According to r2SCAN molecular dynamics, one impact of a neutral 25 eV Ar atom on initially bare monoclinic HfO2(-111), after adding 10.7 HCl per nm² (θ = 0° from the surface normal, impact parameter b = 1.65 Å (Cl, depth 1.4 Å) and 0.67 Å (H, depth 4.0 Å), T<sub>slab</sub> = 0 K, depth = 0 at the topmost host atom, negative above) (remark: the total energy wasn't well conserved; one trajectory, not a mean) has a total kinetic energy of the slab atoms after 544.5 fs of 6.34 eV and a total kinetic energy of the slab atoms after 626.6 fs of 5.74 eV.
According to r2SCAN molecular dynamics, one impact of a neutral 25 eV Ar atom on bare TiN(100) surface (incidence 0° from the normal, target 0.1 Å from the outermost atom, N, straight path 0.10 Å from N at the top and 0.10 Å from Ti located 2.2 Å below the top, T<sub>slab</sub> = 0 K, depth counted down from the host's highest atom, negative above) (remark: one trajectory, not a mean) has a total kinetic energy of the slab atoms after 180.1 fs of 7.56 eV and a total kinetic energy of the slab atoms after 221.4 fs of 6.56 eV.
According to r2SCAN molecular dynamics, one impact of a neutral 25 eV Ar atom on Cl/Si(100)-(2×1) at 1 ML, one Cl on every dimer atom, with 6.8 per nm² of the Cl exchanged for F (normal incidence, aim point 0.1 Å from the highest-lying Si, line–atom distances 0.59 Å (F, 1.5 Å above top) and 0.10 Å (Si, at top), 0 K slab, depth = distance below the highest host atom, negative when above) (remark: one trajectory, not a mean) has a total kinetic energy of the slab atoms after 1.2 fs of 0.00 eV, a total kinetic energy of the slab atoms after 7.1 fs of 0.00 eV, a total kinetic energy of the slab atoms after 13 fs of 0.06 eV, a total kinetic energy of the slab atoms after 20.4 fs of 4.04 eV, a total kinetic energy of the slab atoms after 30.5 fs of 16.28 eV and a total kinetic energy of the slab atoms after 43.4 fs of 15.54 eV.